C (Fd-3m), W on C's site at the 30° Shockley partial, Burgers vector 1/6⟨112⟩, line along ⟨110⟩, glide plane (111), core structure: glide set, with its core atoms paired along the line, one defect per 10.1 Å of line | r²SCAN (remark: this method missed its lab check in Si) | binding energy to the dislocation (positive = attractive) at a Fermi level 0.07 eV above the VBM 4.21 eV | binding energy to the dislocation (positive = attractive) at a Fermi level 4.16 eV above the VBM 8.32 eV
zinc-blende GaAs, nitrogen–tellurium defect pair (N<sub>As</sub>–Te<sub>As</sub>), charge +1, Cs symmetry, atom: the defect's N, with 4 Ga as neighbours | r²SCAN | largest eigenvalue of the on-site force-constant matrix (all other atoms held fixed) 11.3 eV/Å² | on-site force constant along the intermediate principal axis (all other atoms fixed) 9.65 eV/Å² | on-site force constant along the softest direction (all other atoms fixed) 9.49 eV/Å²
O vacancy complexed with OH near the Si<sub>4</sub>O<sub>5</sub>N<sub>2</sub>-Si(001) interface, 0.3 Å into the amorphous Si4O5N2 from interface 1 | HISS (remark: one site in one model; a lower structure may be missing; its depth differs with its charge; not checked against measurements) | ΔE of passivation with H<sub>2</sub> and O<sub>2</sub> molecular references at E<sub>F</sub> = E<sub>midgap</sub>(Si), negative = exothermic -3.36 eV | reaction energy for passivation by H<sub>2</sub>O with release of 1/2 H<sub>2</sub> (E<sub>F</sub> at Si mid-gap, negative = exothermic) -0.60 eV
pre-reaction complex of the gas-phase insertion Nb(CH<sub>3</sub>)<sub>3</sub>Cl<sub>2</sub> + SiF<sub>2</sub> → Nb(SiClF<sub>2</sub>)(CH<sub>3</sub>)<sub>3</sub>Cl, singlet | ωB97X-D3(BJ) | scissile Nb–Cl bond distance 2.39 Å | Mayer bond order (MBO) of the Nb–Cl bond cleaved during the reaction 0.93 | d(Nb–Si) for the bond formed by the reaction 3.89 Å | MBO of the Nb–Si bond that forms in the reaction 0.05 | d(Si–Cl) for the bond formed by the reaction 2.78 Å | MBO of the Si–Cl bond that forms in the reaction 0.24
N<sub>2</sub> adsorbed on Ru(0001) already carrying 5.9 Cl adatoms per square nanometre, 1.02 nm² cell | optB88-vdW//rev-vdW-DF2 (remark: the same calculation in rev-vdW-DF2 missed its lab check on clean surfaces) | adsorption energy E<sub>ads</sub> (negative = bound) -0.82 eV | E<sub>ads</sub> − E<sub>ads</sub>(clean surface), positive if weaker -0.09 eV
BaTiO<sub>3</sub> (perovskite, 8 f.u. cell, 4 La in place of Ba, 4 Ga in place of Ti), one quasi-random cell, stress-free, space group Cc, pseudocubic axes a ≤ b ≤ c | GGA-PBEsol (remark: not checked against measurements) | length of lattice vector a 3.916 Å | cell parameter along the b axis 3.916 Å | unit cell parameter c 3.951 Å | formula-unit volume 60.60 Å3 | mean bridging-anion bond angle between neighbouring octahedra 169.1 ° | maximum absolute deviation of the lattice angles α, β, γ from 90° 0.2 °
In-Zn-O in the amorphous phase (In:Zn at. ratio 1:3), hydroxyl's O at an O vacancy holding two H (charge +2) | LAK ΔSCF on r2SCAN geometries (remark: a learned potential made the glass) | O 1s ΔBE spread (1σ over 7 sites) 0.32 eV
gas-phase dissociative ionization e⁻ + MnEt(CO)5 → MnEt(CO)4 + CO⁺ + 2 e⁻ | PBE0-D3(BJ)//ωB97X-D3(BJ) (remark: not checked against measurements) | thermodynamic energy threshold E<sub>thr</sub> at 0 K 15.03 eV